DFT results

HSE06-D3(BJ)//r2SCAN+rVV10 gives the etch step H2O2(g) → H2O (near the surface, with no covalent bond to it) + O (on a further Si and a further Si), with the surface's Si-Si parted (the first reaction of H2O2 near the Si-Ge back bond of (*Ge)2(*GeH)SiH; Ge in place of three of the site's Si neighbours) on Si(100)-(2×1), with one H on each dimer atom (1.18 nm² cell) (remark: r2SCAN+rVV10 missed its lab check on barriers; another bond may react more easily) a reaction barrier with respect to the adsorbed reactant of 1.15 eV, a transition-state energy relative to the separated reactants of 0.89 eV, a reverse reaction barrier of 5.65 eV and an overall energy barrier (largest energy rise from any state to any later state) of 1.15 eV.
HSE06-D3(BJ)//r2SCAN+rVV10 predicts that the etch step (*O)3Si(NH2) + HCl(g) → (*O)2SiCl(NH2) + *OH (HCl breaking the Si-O back bond) on hydroxylated α-cristobalite SiO₂(101) (4.9 OH/nm², single silanols) (simulation cell of 1.63 nm²) (remark: r2SCAN+rVV10 missed its lab check on barriers) has a reaction barrier measured from the adsorbed initial state of 1.49 eV, a transition-state energy relative to the separated reactants of 1.09 eV, an E_a,rev of 0.09 eV and an overall activation energy (maximum energy increase from any state to any subsequent state) of 1.49 eV.